formula	symmetry	system	functional	remark	result	measured
monoclinic Co3NiSi8	#12	+1% equibiaxial strain in (001)	PBEsol	-	volume 13 Å³/atom	-
rhombohedral bismuth sulfide	#166	+1.5% equibiaxial strain in (0001)	PBEsol0	-	calculated smallest direct gap 1.823 eV	Bi2S3 (Pnma): smallest direct gap 1.7 eV (electrodeposited film)
orthorhombic B2CoFe2Pt	#28	-	r2SCAN+rVV10	doubtful: it includes the strain energy of another functional's geometry	formation energy -0.2 eV/atom	-
orthorhombic ordered Na0.25Li0.75H	#47	+0.75% equibiaxial strain in (100)	SevenNet-0+D3(BJ) (machine-learned potential)	-	energy relative to the unstrained cell 0.361 meV/atom; mean in-plane stress, positive in tension 0.876 GPa	-
cubic Al2Ni	#225	-	MACE-MPA-0 (machine-learned potential)	without LO-TO splitting	highest zone-center phonon 302 cm-1	-
CuAlO2	R3m	at 4.5 GPa	PBE+D4	-	calculated smallest direct gap 1.437 eV	-
monoclinic AlGaIn2O6	#8	shear strain of +2.25% between the [100] and [010] directions	optB88-vdW	doubtful: the differences between the cells may be largely numerical noise or rounding	hole mass (harmonic mean over directions) 7.418 m_e	-
trigonal ordered Ga0.125Al0.875N	#156	-	mBJ	-	calculated band gap 4.4 eV	-
A15 GeMo3	-	-	r2SCAN	-	density of states within about 0.2 eV of the Fermi level 0.497 states/eV per atom	-
orthorhombic Ag2CuPd3Sn2	#25	-	r2SCAN	-	formation energy -0.2 eV/atom	-
tetragonal AlAs3Sb2	#119	-	HSE06	-	calculated band gap 0.0 eV	-
rhombohedral cadmium germanium arsenide	#160	12 GPa	TPSS	-	density of states within about 0.2 eV of the Fermi level 0.267 states/eV per atom; mean Fermi velocity 4.704 10⁵ m/s	-
monoclinic Ba3Co4O12Sr	#6	NM calculation	PBEsol	doubtful	density of states within about 0.4 eV of the Fermi level 0.688 states/eV per atom	-
CdCu3O4	P3m1	-	r2SCAN	-	density of states within about 0.2 eV of the Fermi level 0.665 states/eV per atom; spin polarisation near the Fermi level -86.29 %; largest spin moment on one atom 0.647 μB	-
tetragonal ordered Hf0.5Ti0.5O2	#123	-	LDA	-	volume 10 Å³/atom	-
trigonal ordered In0.5Al0.5Sb	#156	-	PBEsol	-	density 5.038 g/cm³; mean distance to the nearest neighbour 2.707 Å; lattice constant a 4.465 Å; lattice constant c 7.356 Å; mean distance from the In site to its 4 nearest neighbours 2.790 Å	-